DFT results

At the DFT-r2SCAN level, ScHfAu4Si2 (space group Amm2) (on the lattice of ScHfPt4Si2) shows an electronic DOS in a window of about ±0.2 eV centered on the Fermi energy of 0.261 states/eV per atom, a GH of 67.00 GPa, a VRH Young's modulus of 183.1 GPa, a Voigt-Reuss-Hill Poisson ratio ν_VRH of 0.367, a polycrystalline longitudinal elastic wave velocity vl of 4.775 km s⁻¹ and a speed of sound (shear waves, polycrystal) of 2.191 km s⁻¹.
At the HISS level, V (space group Im-3m) (+2.25% uniaxial strain along [111]) shows an electronic DOS in a window of about ±0.2 eV centered on the Fermi energy of 1.257 states/eV per atom, an average Fermi velocity of 5.241 10⁵ m/s, an energy difference ΔE with respect to the unstrained lattice of -4.487 meV/atom and a tension-positive uniaxial stress of -3.519 GPa.
At the DFT (LDA) level, YSi2 (space group P6/mmm) (under uniaxial strain of -2% in the [0001] direction) shows an electronic DOS in a window of about ±0.2 eV centered on the Fermi energy of 0.577 states/eV per atom and an average Fermi velocity of 7.008 10⁵ m/s.
At the DFT-PBEsol level, Fe3RhPt2 (space group P3m1) shows an electronic DOS in a window of about ±0.2 eV centered on the Fermi energy of 1.380 states/eV per atom, a spin polarization near the Fermi level of -14.58 % and a highest spin moment of any atom of 2.813 μ_B.
At the DFT-r2SCAN level, PbBeS2 (space group R-3m) (external pressure of 1.5 GPa) shows an electronic DOS in a window of about ±0.2 eV centered on the Fermi energy of 0.058 states/eV per atom.
At the DFT-PBEsol level, UFe2Ge2 (space group I4/mmm) (remark: doubtful) shows an electronic DOS in a window of about ±0.2 eV centered on the Fermi energy of 1.298 states/eV per atom.
According to r2SCAN+D4, CsBe4Bi3 (space group P4/mmm) has an electronic DOS in a window of about ±0.2 eV centered on the Fermi energy of 0.048 states/eV per atom.
At the DFT-HSE06 level, UCo2Ge2 (space group I4/mmm) (+2.4% biaxial strain in the (001) plane) shows an electronic DOS in a window of about ±0.2 eV centered on the Fermi energy of 0.340 states/eV per atom, a spin polarization near the Fermi level of 42.02 % and a highest spin moment of any atom of 2.539 μ_B.
At the r2SCAN+D3(BJ)-ATM level, BaCuSO (space group Pmmm) (under uniaxial strain of -0.75% in the [001] direction) shows an electronic DOS in a window of about ±0.2 eV centered on the Fermi energy of 0.351 states/eV per atom and an average Fermi velocity of 4.806 10⁵ m/s.
At the DFT-PBEsol level, Zr2Au2Al3Ga (space group Fmmm) shows an electronic DOS in a window of about ±0.2 eV centered on the Fermi energy of 0.403 states/eV per atom.
At the DFT-HSE06 level, PtMg7 (space group Fm-3m) shows an electronic DOS in a window of about ±0.2 eV centered on the Fermi energy of 0.317 states/eV per atom.
According to DFT-PBEsol, Co4CuIn (space group F-43m) has an electronic DOS in a window of about ±0.2 eV centered on the Fermi energy of 1.236 states/eV per atom, a spin polarization near the Fermi level of -70.56 % and a highest spin moment of any atom of 1.628 μ_B.
According to DFT (LDA), Tl2TiFCl4 (space group P4/mmm) has an electronic DOS in a window of about ±0.2 eV centered on the Fermi energy of 0.595 states/eV per atom, a spin polarization near the Fermi level of 99.99 % and a highest spin moment of any atom of 0.903 μ_B.
At the DFT-r2SCAN level, In2B2As3Sb (space group Fmm2) (at 0.5 GPa) shows an electronic DOS in a window of about ±0.2 eV centered on the Fermi energy of 0.042 states/eV per atom.
According to DFT (LDA), YSn2 (space group Cmcm) has an electronic DOS in a window of about ±0.2 eV centered on the Fermi energy of 0.455 states/eV per atom.
At the DFT-r2SCAN level, Rh3PtCu4 (space group P2/m) (lattice fixed to that of Co3PtCu4) shows an electronic DOS in a window of about ±0.2 eV centered on the Fermi energy of 0.745 states/eV per atom.
At the DFT-HSE06 level, HfNbW2Si2 (space group Amm2) shows an electronic DOS in a window of about ±0.2 eV centered on the Fermi energy of 0.334 states/eV per atom.
At the DFT (LDA) level, HBr (space group Fm-3m) shows an electronic DOS in a window of about ±0.2 eV centered on the Fermi energy of 0.297 states/eV per atom, an average Fermi velocity of 3.818 10⁵ m/s and a relative total energy (Cmc21 phase taken as zero) of 964.9 meV/atom.
According to DFT (LDA), WC (space group P63/mmc) has an electronic DOS in a window of about ±0.2 eV centered on the Fermi energy of 0.278 states/eV per atom, a GH of 274.7 GPa, a VRH Young's modulus of 677.0 GPa, a relative energy E_rel vs. the WC-type polymorph of 208.7 meV/atom, a Voigt-Reuss-Hill Poisson ratio ν_VRH of 0.232 and a polycrystalline longitudinal elastic wave velocity vl of 7.039 km s⁻¹. Experiment gives WC (P-6m2) a shear modulus of 270 GPa (298 K) and a longitudinal speed of sound of 6.89 km/s (ultrasonic). Experiment gives WC (hexagonal, P-6m2) a Young's modulus of 720 GPa. Experiment gives WC (α-WC, P-6m2) a Poisson's ratio of 0.23.
At the DFT-r2SCAN level, MnFePtNi5 (space group Amm2) (under uniaxial strain of +1% in the [100] direction) shows an electronic DOS in a window of about ±0.2 eV centered on the Fermi energy of 0.456 states/eV per atom, a spin polarization near the Fermi level of -39.32 % and a highest spin moment of any atom of 3.687 μ_B.
At the DFT-PBEsol level, SbAl3N2P2 (space group P3m1) shows an electronic DOS in a window of about ±0.2 eV centered on the Fermi energy of 0.204 states/eV per atom.
At the DFT-r2SCAN level, A15 Nb3Ir (under uniaxial strain of +1% in the [111] direction) shows an electronic DOS in a window of about ±0.2 eV centered on the Fermi energy of 0.600 states/eV per atom, an energy difference ΔE with respect to the unstrained lattice of 1.093 meV/atom and a tension-positive uniaxial stress of 2.264 GPa.
At the DFT-r2SCAN level, Cd4SSe2Te (space group P4/mmm) (external pressure of 1.5 GPa) shows an electronic DOS in a window of about ±0.2 eV centered on the Fermi energy of 0.093 states/eV per atom.
According to optB88-vdW, Ta2AlC MAX phase (space group P63/mmc) has an electronic DOS in a window of about ±0.2 eV centered on the Fermi energy of 0.350 states/eV per atom.
At the HSE06+D3(BJ) level, ZrTaSe2Te2 (space group P-3m1) (external pressure of 1.5 GPa) shows an electronic DOS in a window of about ±0.2 eV centered on the Fermi energy of 0.371 states/eV per atom.
At the WC level, Heusler HfCo2Sn (space group Fm-3m) shows an electronic DOS in a window of about ±0.2 eV centered on the Fermi energy of 0.363 states/eV per atom, an average Fermi velocity of 3.252 10⁵ m/s, a spin polarization near the Fermi level of 20.36 % and a highest spin moment of any atom of 1.011 μ_B.
According to DFT-PBEsol, ZrFe2In (space group P4/mmm) has an electronic DOS in a window of about ±0.2 eV centered on the Fermi energy of 1.062 states/eV per atom, an average Fermi velocity of 1.735 10⁵ m/s, a spin polarization near the Fermi level of -77.40 %, a highest spin moment of any atom of 0.657 μ_B, a MAE per atom (> 0 for easy axis) of -0.031 meV/atom and a magnetocrystalline anisotropy energy density (positive for an easy axis) of -0.337 MJ/m³.
At the DFT-r2SCAN level, Zr2HfPdSi4 (space group Pm) (+3.6% uniaxial strain along [100]) shows an electronic DOS in a window of about ±0.2 eV centered on the Fermi energy of 0.373 states/eV per atom, an energy difference ΔE with respect to the unstrained lattice of 3.902 meV/atom and a tension-positive uniaxial stress of 2.490 GPa.
At the BEEF-vdW level, TiNi2In (space group P4/mmm) shows an electronic DOS in a window of about ±0.2 eV centered on the Fermi energy of 0.622 states/eV per atom and an average Fermi velocity of 3.277 10⁵ m/s.
According to DFT-HSE06, GePb3 (space group Pmmn) has an electronic DOS in a window of about ±0.2 eV centered on the Fermi energy of 0.178 states/eV per atom.
According to DFT-HSE06, Al3Te2Se2 (space group C2/m) (-0.75% (100) biaxial strain) has an electronic DOS in a window of about ±0.2 eV centered on the Fermi energy of 0.203 states/eV per atom, an energy difference ΔE with respect to the unstrained lattice of 0.928 meV/atom and a mean in-plane stress σ∥ (positive = tensile) of -0.879 GPa.
According to OFR2, HfZrTaSe6 (space group P3m1) (+1% biaxial (0001) strain at constant perpendicular cell length) has an electronic DOS in a window of about ±0.2 eV centered on the Fermi energy of 0.327 states/eV per atom.